DFT results

crystal & symmetry & functional & density of states within about 0.4 eV of the Fermi level [states/eV per atom] \\
\hline
Sc$_{2}$Pt$_{4}$AlSi$_{3}$ & No. 115 & MS-PBEl & 0.496 \\